Calculated properties

Crystal & System & Method & Remark & Result \\
\hline
amorphous-phase InGaZnO$_{4}$ & Zn atom (bonded to 4 O; 3.47 Å from the defect) at an O vacancy holding one H (charge +1; as H on metal; the missing O was bonded to 3 In and 1 Zn; nearest metals In at 2.1 Å, In at 2.3 Å, In at 2.4 Å, Zn at 2.4 Å and Zn at 3.0 Å) & LAK on r2SCAN geometries & such values missed their lab check; a learned potential made the glass & C_Q (e²qQ/h) of ⁶⁷Zn 20.2 MHz \\
amorphous In-Ga-Zn-O (In:Ga:Zn = 1:3:6) & Zn atom (bonded to 4 O; to 5 O without the defect; 3.91 Å from the defect) at interstitial H (charge -1; as a hydroxyl; nearest metals Zn at 2.4 Å, Zn at 2.4 Å, In at 2.6 Å, Zn at 2.7 Å and Zn at 2.7 Å) & HSE06 on r2SCAN geometries & such values missed their lab check; a learned potential made the glass; metals trap two of the electrons, and in HSE06 such forms are almost never as stable as charge +1 & C_Q (e²qQ/h) of ⁶⁷Zn 18.5 MHz \\
amorphous In-Ga-Zn-O (In:Ga:Zn = 2:1:1) & Zn atom (bonded to 4 O; 3.01 Å from the defect) at interstitial H (charge +1; as a hydroxyl; nearest metals Ga at 2.4 Å, In at 2.5 Å, Zn at 2.6 Å, In at 2.6 Å and Zn at 3.0 Å) & HSE06 on r2SCAN geometries & such values missed their lab check; a learned potential made the glass & C_Q (e²qQ/h) of ⁶⁷Zn -15.4 MHz \\
a-InZnO (In:Zn = 1:5) & Zn atom (bonded to 4 O; 3.79 Å from the defect) at interstitial H (charge -1; as a hydroxyl; nearest metals Zn at 2.3 Å, Zn at 2.3 Å, In at 2.5 Å, Zn at 2.6 Å and Zn at 2.6 Å) & HSE06 on r2SCAN geometries & such values missed their lab check; a learned potential made the glass; it may ionize in a larger cell; metals trap two of the electrons, and in HSE06 such forms are almost never as stable as charge +1; includes a lasting rearrangement of the glass & C_Q (e²qQ/h) of ⁶⁷Zn 13.9 MHz \\
amorphous In-Ga-Zn-O (In:Ga:Zn = 4:2:3) & Zn atom (bonded to 4 O; 3.46 Å from the defect) at an O vacancy (charge 0; the missing O was bonded to 2 In, 1 Ga and 1 Zn; nearest metals In at 1.7 Å, Zn at 1.9 Å, In at 2.5 Å, Ga at 2.6 Å and Zn at 3.5 Å) & DFT (r2SCAN) & such values missed their lab check; a learned potential made the glass; it may ionize in a larger cell & C_Q (e²qQ/h) of ⁶⁷Zn 33.4 MHz; electric field gradient asymmetry parameter 0.71 \\
a-GaZnO (Ga:Zn = 1:2) & Zn atom (bonded to 4 O; 2.33 Å from the defect) at interstitial H (charge +1; as a hydroxyl; nearest metals Zn at 2.3 Å, Ga at 2.4 Å, Ga at 2.8 Å, Zn at 3.0 Å and Zn at 3.1 Å) & HSE06 on r2SCAN geometries & such values missed their lab check; a learned potential made the glass; includes a lasting rearrangement of the glass & C_Q (e²qQ/h) of ⁶⁷Zn 23.0 MHz \\
amorphous In-Ga-Zn-O (In:Ga:Zn = 1:2:1) & Zn atom (bonded to 5 O; 2.41 Å from the defect) at interstitial H (charge -1; as a hydroxyl; nearest metals Zn at 2.3 Å, Zn at 2.4 Å, Ga at 2.5 Å, In at 2.7 Å and In at 3.0 Å) & DFT (r2SCAN) & such values missed their lab check; a learned potential made the glass; metals trap two of the electrons, and in HSE06 such forms are almost never as stable as charge +1 & C_Q (e²qQ/h) of ⁶⁷Zn 16.7 MHz; electric field gradient asymmetry parameter 0.60 \\
amorphous In-Ga-Zn oxide (In:Ga:Zn = 3:1:2) & Zn atom (bonded to 4 O; 2.43 Å from the defect) at interstitial H (charge -1; as a hydroxyl; nearest metals Zn at 2.4 Å, Zn at 2.4 Å, In at 2.6 Å, In at 2.7 Å and In at 2.9 Å) & HSE06 on r2SCAN geometries & such values missed their lab check; a learned potential made the glass; the structure isn't a minimum in HSE06; it may ionize in a larger cell; metals trap two of the electrons, and in HSE06 such forms are almost never as stable as charge +1; includes a lasting rearrangement of the glass & C_Q (e²qQ/h) of ⁶⁷Zn 27.5 MHz \\
amorphous In-Ga-Zn-O (In:Ga:Zn = 5:1:6) & Zn atom (bonded to 4 O; 2.30 Å from the defect) at an O vacancy holding one H (charge -1; as H on metal; the missing O was bonded to 1 In, 1 Ga and 2 Zn; nearest metals Zn at 1.9 Å, Ga at 1.9 Å, In at 2.2 Å, Zn at 2.3 Å and Zn at 3.4 Å) & HSE06 on r2SCAN geometries & such values missed their lab check; a learned potential made the glass; it may ionize in a larger cell; metals trap two of the electrons, and in HSE06 such forms are almost never as stable as charge +1 & C_Q (e²qQ/h) of ⁶⁷Zn 35.1 MHz \\
amorphous In-Ga-Zn-O (In:Ga:Zn = 3:1:1) & Zn atom (neighbours O at 2.00, 2.03 and 2.04 Å; H at 1.70 Å; nearest metal Zn at 3.08 Å; 1.7 Å from the defect) at an O vacancy holding two H (charge 0; as two H on metals; the missing O was bonded to 1 In and 3 Zn; nearest metals Zn at 1.9 Å, Zn at 2.1 Å, In at 2.1 Å, Zn at 2.8 Å and Zn at 3.3 Å) & LAK on r2SCAN geometries & such values missed their lab check; a learned potential made the glass & C_Q (e²qQ/h) of ⁶⁷Zn -14.6 MHz; electric field gradient asymmetry parameter 0.53 \\
amorphous In-Ga-Zn oxide (In:Ga:Zn = 1:4:1) & Zn atom (bonded to 5 O; 2.92 Å from the defect) at an O vacancy holding one H (charge +1; as H on metal; the missing O was bonded to 3 Ga; nearest metals Ga at 1.8 Å, Ga at 2.0 Å, Ga at 2.2 Å, Ga at 3.1 Å and Zn at 3.1 Å) & DFT (r2SCAN) & such values missed their lab check; a learned potential made the glass & C_Q (e²qQ/h) of ⁶⁷Zn -15.4 MHz; electric field gradient asymmetry parameter 0.86 \\
amorphous In-Ga-Zn-O (In:Ga:Zn = 10:1:1) & Zn atom (bonded to 5 O at 1.94 to 2.30 Å), defect-free quenched configuration #3 & DFT (r2SCAN) & such values missed their lab check; a learned potential made the glass & C_Q (e²qQ/h) of ⁶⁷Zn 17.3 MHz; electric field gradient asymmetry parameter 0.60 \\